RPBE gives the complex formed by a vacant Sc site and C in an interstitial position in scandium trialuminide (No. 221) (remark: not checked against measurements; probably only metastable against splitting into two defects) an E_f − E_f,min for C sites, Al-rich limit bounded by zero native defect formation energy of 0.20 eV, an E_f − E_f,min for C sites, Sc-rich limit bounded by zero native defect formation energy of 2.43 eV and a relative formation energy of C (most stable site = 0) at chemical potentials midway between the two limits of 1.32 eV.